Simulation summary

[r²SCAN+rVV10] porous low-k organosilicate glass (SiCOH) with two methyl groups per three Si atoms (simulated as Si₂₇C₁₈O₄₅H₅₄), reaction Si-CH3 + H2S → Si-SH + CH4 of one molecule with one Si-CH3 bond, at one 1.84 Å bond picked as typical, with the attacked Si bonded to O at 1.62, O at 1.62, O at 1.64 and C at 1.84 Å, and the leaving C to H at 1.09, H at 1.09, H at 1.09 and Si at 1.84 Å at angles of 111°, 111° and 111° to the bond, in the product (remark: the glass is a bond-switching model): distance from the attacked Si to the molecule's S = 2.12 Å